Computed values

GeSi$_7$ (R3, No. 146), silicon-site arsenic (site 1 of 3), biaxially strained by -1.5% in the (0001) plane ({111} in cubic notation), substituted fraction 1/28 by GGA-PBEsol → unit-cell edge length a 9.270 Å, unit cell dimension c 5.815 Å, average distance from the dopant site to its 4 nearest neighbors 2.435 Å, ΔV/V (per-atom volumes) 0.230 %
In2SbAs (Cm), (010) surface, 13.4 Å film by GGA-PBEsol → ionization energy 4.68 eV
In$_2$S$_6$Zn$_3$ (P3m1, No. 156), zinc-site aluminum (site 3 of 3), site fraction 1/9 by r²SCAN+D3(BJ) (remark: doubtful: the moment doesn't fit the electron count, so bands are partly filled on this k-mesh) → total magnetic moment per cell 0.501 μ_B, highest spin moment of any atom 0.040 μ_B
(11$\bar{2}$0) GaInPSb surface (P3m1, No. 156), 8.5 Å thick by SevenNet-l3i5 (machine-learned potential) → surface energy 0.21 J/m²